Simulation summary

Task: estimate the r²SCAN+rVV10 result for a C atom (in a molecule with no bond to the surface; bonded to H, C and N; 1.4 Å below the adsorbate-free surface's top heavy atom) of intact adsorbed imidazole on amorphous SiO2 with 4.1 Si-CH3 per nm² (coverage 0.69 per nm²) (remark: one small patch, and a learned potential made the glass).
Answer: bond length C-H 1.08 Å, bond length C-C 1.37 Å and bond length C-N 1.37 Å